First-principles data

SnSi3O8 (Cmmm)
functional: WC
computed smallest direct gap: 3.678 eV